initially bare Mo(110), then modified (added H: 1.2 per nm²), recoil ejection of Mo from the surface, kick along the outward normal to the Mo atom, which has 10 Mo-Mo and 1 Mo-H bonds to the surface and lies 1.11 Å below the highest atom, 0.84 nm² cell at 0 K, one trajectory after a recoil of 7.981 eV by r2SCAN molecular dynamics → F<sub>restoring</sub> on Mo at t = 13.99 fs 2.76 eV/Å, F<sub>restoring</sub> on Mo at t = 27.19 fs 2.26 eV/Å, F<sub>restoring</sub> on Mo at t = 42.59 fs 2.37 eV/Å, F<sub>restoring</sub> on Mo at t = 60.19 fs 2.20 eV/Å, F<sub>restoring</sub> on Mo at t = 79.99 fs 1.96 eV/Å, F<sub>restoring</sub> on Mo at t = 106.39 fs 1.45 eV/Å